Calculated properties

Ti on Hf's site in a stack of amorphous HfO2 between TiN(001) electrodes, 2.1 Å from the electrode's outer plane at interface 1, at a site bonded to 1 N + 5 O, 8.6×10¹³ per cm²; r²SCAN (remark: one site in one model; not checked against measurements); formation energy at the electrode's Fermi level (against hcp Ti and hcp Hf) 0.75 eV